Simulation summary

r2SCAN+rVV10 run on Si2H6 adsorbed on hydroxylated wurtzite ZnO(10-10), with 3.0 terminal OH, 3.0 bridging OH and 3.0 H2O per nm², coverage 0.75 per nm², intact finished: shortest nonbonded distance from H of the adsorbed species to Zn of the substrate surface = 2.85 Å, largest change in Si–Si bond distance upon adsorption = 0.008 Å, largest Si-H bond length change upon adsorption = 0.003 Å